Within DFT (PBEsol), monoclinic (P21/c) HfO2 with Gd on 6.25% of the cation sites and compensating vacancies on 1.56% of the O sites (clamped to the polar phase's (111) plane at -1% biaxial strain, in its own lowest orientation, one quasi-random Hf30Gd2O63 cell) (remark: not checked against measurements; the monoclinic phase is strongly distorted; 4f levels left out) is found to have a computed band gap (counting any defect levels) of 4.0 eV.